Ag2MgGeS4 in I-42m
functional: PET-MAD-S 1.6 (machine-learned potential)
remark: without LO-TO splitting
top optical phonon: 405 cm⁻¹

CsPbInCl6 in P312, +0.75% biaxial strain in the (0001) plane
functional: MACE-MPA-0 (machine-learned potential)
energy relative to the unstrained cell: 0.379 meV/atom
mean in-plane stress, positive in tension: 0.201 GPa

Nb2AlN in P63/mmc, +2.4% biaxial strain in the (10-10) plane
functional: BEEF-vdW
density of states within about 0.2 eV of the Fermi level: 0.303 states/eV per atom

Fe3AlSiGe in P4/mmm, No. 123
functional: RPA@r²SCAN
energy of formation: -0.17 eV per atom

C4OS5 in Pc, No. 7
functional: r²SCAN+D3(BJ)
hole mass (harmonic mean over directions): 1.902 m_e

Hf8W in I4/mmm
functional: GGA-PBEsol
energy of formation: 0.14 eV per atom

BaPbCoGe2 in I4mm, No. 107
functional: SevenNet-l3i5 (machine-learned potential)
shear modulus (Hill average): 21.21 GPa
Young's modulus (Hill average): 56.98 GPa
elastic constant C11: 94.12 GPa
elastic constant C12: 44.90 GPa
elastic constant C13: 44.93 GPa
elastic constant C33: 88.22 GPa

Fe4Al3Ge in P4/mmm, No. 123
functional: PET-OMat-S (machine-learned potential)
volume: 11.9 Å³ per atom

Rh4CuNiAl6 in C2/m, No. 12
functional: GGA-PBEsol
bulk modulus: 188 GPa

C16H10ZnN4S4 in C2, No. 5, (010) biaxial strain, ε = +2%
functional: rVV10
volume: 12.1 Å³ per atom

Mo2Al3 in I4/mmm, No. 139, (001) biaxial strain, ε = +2.4%
functional: r²SCAN
volume: 15.7 Å³ per atom

LaCdIn5 in P4/mmm
functional: HSE
remark: doubtful
density of states within about 0.2 eV of the Fermi level: 0.267 states/eV per atom
elastic constant C33: 73.26 GPa

BaGeAs2O8 in C2/m, +1.6% biaxial strain in the (001) plane, other dimensions held
functional: r²SCAN
median energy of the optical transitions: 10.58 eV
energy relative to the unstrained cell: 4.196 meV/atom
mean in-plane stress, positive in tension: 3.357 GPa

Pd3Co3Pt2Ni2 in P4mm, No. 99, same cell size and shape as Fe3Co3Pt2Ni2
functional: r²SCAN
net moment: 0.93 μB per atom

super-tetragonal BiFeO3
functional: DSH
remark: doubtful: the step to a band edge, which was taken from another method's bands, may not hold here
theoretical band gap: 3.58 eV

Mo2As2P in Cm, No. 8
functional: HSE
density of states within about 0.4 eV of the Fermi level: 0.209 states/eV per atom